Computed values

When WGd3O6Cl3 [#176] is calculated with r²SCAN, the nearest-neighbour W–O distance is 1.92 Å, the nearest-neighbour Gd–O distance is 2.33 Å and the nearest-neighbour Gd–Cl distance is 2.91 Å.
When ZnIr3La2Ge4 [#115] is calculated with r²SCAN, the worst-axis ρ0λ is 47.2 ×10⁻¹⁶ Ω m².